Calculated properties

Au$_{2}$Lu$_{5}$Te$_{2}$ (space group #64)
functional: r²SCAN+rVV10
V$_{zz}$(Au): 16.3 ×10²¹ V/m²
EFG asymmetry (Au): 0.08
absolute value of the nuclear quadrupole coupling constant of gold: 215 MHz
position of the highest-frequency peak in the gold NQR spectrum: 108 MHz

CoFeSrGe$_{2}$ (space group #119)
functional: r²SCAN with spin–orbit coupling
MAE density: 0.27 MJ/m³
magnetic anisotropy energy (MAE): 0.078 meV per magnetic atom

Mn2NiPd9 (space group P4/mmm)
functional: r2SCAN
resistivity–mean free path product along the worst axis: 11.0 ×10⁻¹⁶ Ω m²
spin polarisation of the current: 51 %

hexagonal antiperovskite Ba$_{3}$SbN, H in an interstitial position
functional: r²SCAN+rVV10 with HSE06 band edges
transition level (+/-) below E$_{c}$: 0.16 eV

CeNa$_{3}$I$_{6}$ (space group #5)
functional: HSE06
magnitude of the largest Ce magnetic moment within atomic spheres: 1.01 μ_B

Pt$_{5}$Fe (space group #38)
functional: r²SCAN with spin–orbit coupling
m$_{L}$(Fe) with spins along the c direction: 0.065 μ_B
m$_{L}$(Fe) with spins along the a direction: 0.064 μ_B

GaFe$_{8}$Ge$_{2}$ (space group #71)
functional: r²SCAN with spin–orbit coupling
m$_{L}$(Ge) with spins along the c direction: -0.002 μ_B

Au$_{2}$BaSi (space group #122)
functional: r2SCAN
V$_{zz}$(Au): -43.5 ×10²¹ V/m²
EFG asymmetry (Au): 0.61

Ga$_{6}$IrY (space group #123)
functional: r2SCAN
V$_{zz}$(Ir): 5.38 ×10²¹ V/m²
EFG asymmetry (Ir): 0.00
absolute value of the nuclear quadrupole coupling constant of iridium: 106 MHz
position of the highest-frequency peak in the iridium NQR spectrum: 53.0 MHz

ScPtGa (space group Pnma)
functional: r2SCAN
V$_{zz}$(Pt): 34.2 ×10²¹ V/m²
EFG asymmetry (Pt): 0.23

Al2Sn(BO3)2F2 (space group I41/amd), O on F's site
functional: r²SCAN with HSE06 band edges
zero-phonon line energy E$_{ZPL}$ for capture of an electron by the defect with charge 0: 3.82 eV
Franck-Condon shift d$_{FC}$ for capture of an electron by a center of charge 0: 1.53 eV
⟨ħω⟩ (e⁻ capture, initial q = 0): 74 meV
lower bound on the HR factor for electron capture at charge 0: 20.7
classical barrier for nonradiative electron capture in the 0 charge state: 0.86 eV
luminescence band maximum for radiative capture of an electron by the defect with charge 0: 2.29 eV

La3AuAl3Ge2 (space group P-62m)
functional: r2SCAN
absolute value of the nuclear quadrupole coupling constant of gold: 66.0 MHz
position of the highest-frequency peak in the gold NQR spectrum: 33.0 MHz